DFT results

4H-carborundum, interstitial O complexed with a Ti-for-Si substitution, 4H polytype, charge -1, spin 1/2, on the quasi-cubic site of Si, about Cs symmetry, nucleus: Si with 4 C at 1.84 to 1.92 Å, 2.96 Å from the atom with the most spin by r2SCAN on HSE06 geometries (remark: this charge is never the stable one; sensitive to the k-mesh) -> net spin on the atom (in its Voronoi cell) 0.065 electrons
monoclinic hafnium(IV) oxide (space group P2<sub>1</sub>/c, No. 14), Se-for-O substitution, charge +1, spin 1/2, on the O site with 3 Hf at a mean 2.08 Å, about C1 symmetry, nucleus: Hf with 6 O at 2.04 to 2.19 Å and 1 Se at 2.49 Å, 2.49 Å from the atom with the most spin by PBEsol on HSE06 geometries (remark: this charge is never the stable one) -> net spin on the atom (in its Voronoi cell) 0.000 electrons